Formula & Case & Method & Alloy formation energy referenced to the corresponding MoSeTe and MoSeS sheets [meV per atom] \\
\hline
Mo4Se4TeS3 & ultrathin sheet & DFT-PBE & 15.15 \\